Formula	Symmetry	Case	Method	Strain energy [meV atom⁻¹]	Uniaxial stress (tension positive) [GPa]
Ra2AsI	R-3m	-3% [11-20] uniaxial strain	rev-vdW-DF2	3.917	-0.910